{"compound": "purple plague (AuAl2)", "space_group": "Fm-3m", "system": "(311) surface, 16.3 Å film", "method": "r2SCAN", "mean NN distance [Å]": 2.577, "separation of the film's two opposite outermost atomic planes [Å]": 15.15, "shortest nearest-neighbor distance [Å]": 2.537}
{"compound": "MgHgZn2Se4 (magnesium mercury zinc selenide)", "space_group": "I-4, tetragonal", "method": "DD-RSH-CAM", "calculated E_g [eV]": 2.3}
{"compound": "half-Heusler TaCoSn", "system": "Mo-for-Ta substitution, 1 of 8 replaced", "method": "r2SCAN", "remark": "doubtful: the moment doesn't fit the electron count, so bands are partly filled on this k-mesh", "total spin moment m_s of the cell [μB]": 0.630, "maximum local spin moment [μB]": 0.113}
{"compound": "K2YSbS4", "space_group": "P2/m", "system": "neutral Y-on-Sb antisite, 32-atom cell", "method": "PBEsol", "calculated largest energy gap near the Fermi level [eV]": 2.003, "calculated E_gap (HOMO-LUMO) [eV]": 2.003}
{"compound": "La2Pt2In intermetallic", "space_group": "P4/mbm, tetragonal", "system": "(100) surface plane, slab thickness = 7.8 Å", "method": "HSE06", "WF [eV]": 2.6}
{"compound": "YSO", "space_group": "Cmce", "system": "(110) surface, 7.7 Å film", "method": "HISS+SOC", "remark": "doubtful: it includes the strain energy of another functional's geometry", "surface energy [J m⁻²]": 1.2}
{"compound": "Al5NP4", "space_group": "I-4", "system": "neutral P vacancy, 30-atom cell, from the pure elements", "method": "HSE06", "remark": "doubtful: it includes the strain energy of another functional's geometry", "defect formation energy [eV]": 4.1}
{"compound": "Pd5Zn4Al intermetallic", "space_group": "P4/mmm, tetragonal", "system": "(110) surface plane, slab thickness = 4.4 Å", "method": "r2SCAN+SOC", "average DOS within approximately ±0.2 eV of the Fermi level [states/eV per atom]": 0.420}
{"compound": "RhIn2", "space_group": "I4/mcm", "system": "(101) surface, 8.6 Å film", "method": "HSE06", "WF [eV]": 4.4}
{"compound": "Cr3GaHfSe8", "space_group": "R3m", "system": "neutral Se vacancy (next to 2 Cr and 1 Hf), 26-atom cell, from the pure elements", "method": "PBEsol", "defect formation energy [eV]": 2.9}
{"compound": "La3RuTe (lanthanum ruthenium telluride)", "space_group": "C2/m, monoclinic", "system": "(010) surface plane, slab thickness = 4.3 Å", "method": "PBEsol", "surface energy [J m⁻²]": 0.8}
{"compound": "Ta4Nb2C3 (tantalum niobium carbide)", "space_group": "P31m, trigonal", "system": "neutral Ta-on-Nb antisite defect, 27-atom supercell, referenced to the pure elements", "method": "HSE06", "remark": "doubtful: it includes the strain energy of another functional's geometry", "defect formation energy [eV]": -0.2}
{"compound": "wolframite-type magnesium wolframate", "system": "Sr-for-W substitution, 1 of 8 replaced", "method": "PBEsol", "remark": "doubtful: two programs disagree under PBEsol", "ΔE_sub [eV]": 9.0}
{"compound": "Ca2MnSe3", "space_group": "Cmcm", "system": "Ga substituting for Mn, 1 in 6", "method": "PBEsol", "total spin moment m_s of the cell [μB]": 24, "maximum local spin moment [μB]": 4.019}
{"compound": "La2CoCuC (lanthanum cobalt copper carbide)", "space_group": "P4/mmm, tetragonal", "system": "neutral Co-on-C antisite defect, supercell of 30 atoms", "method": "PBEsol", "average DOS within approximately ±0.4 eV of the Fermi level [states/eV per atom]": 0.688}
{"compound": "Au5Ag intermetallic", "space_group": "Amm2, orthorhombic", "system": "neutral missing Au atom (site 2 of 5), silver-rich, 36 atoms/cell", "method": "OFR2", "remark": "doubtful: it includes the strain energy of another functional's geometry", "defect formation energy [eV]": 0.7}
{"compound": "MnCu2Zn6 intermetallic", "space_group": "C2/m, monoclinic", "system": "(001) surface plane, slab thickness = 11.3 Å", "method": "r2SCAN+rVV10", "remark": "not the ground state; doubtful", "spin polarisation of the electronic states near the Fermi level [%]": -14.96}
{"compound": "YZnNiGe2 (yttrium zinc nickel germanide)", "space_group": "I-4m2, tetragonal", "system": "La-for-Y substitution, 1 of 5 replaced", "method": "BEEF-vdW", "average DOS within approximately ±0.4 eV of the Fermi level [states/eV per atom]": 0.272}
{"compound": "Sc4Zn intermetallic", "space_group": "I4/mmm, tetragonal", "system": "(101) surface plane, slab thickness = 6.4 Å", "method": "PBEsol", "average DOS within approximately ±0.2 eV of the Fermi level [states/eV per atom]": 1.922}
{"compound": "Hg4Zn6SeSTe8", "space_group": "Cm, monoclinic", "method": "r2SCAN", "average nearest-neighbor distance around Se (CN = 4) [Å]": 2.640, "average nearest-neighbor distance around S (CN = 4) [Å]": 2.551}
{"compound": "Fe2Pd intermetallic", "space_group": "Fd-3m, cubic", "system": "neutral Pd-on-Fe antisite defect, palladium-rich, 24 atoms/cell", "method": "SevenNet-l3i5 (machine-learned potential)", "defect formation energy [eV]": 0.3}
{"compound": "Sc3Rh2In3", "space_group": "P-62m", "system": "(10-10) surface, 6.4 Å film", "method": "r2SCAN", "WF [eV]": 3.6}
{"compound": "W6IrCo intermetallic", "space_group": "Pm-3, cubic", "system": "neutral Ir-on-W antisite defect, supercell of 32 atoms", "method": "r2SCAN", "average nearest-neighbor outward relaxation at the defect site [Å]": -0.003, "displacement d_max of the most displaced host atom [Å]": 0.030}
{"compound": "Li3ScB2O6", "space_group": "P21/c", "method": "HSE06", "calculated largest energy gap near the Fermi level [eV]": 6.710, "calculated E_gap (HOMO-LUMO) [eV]": 6.710}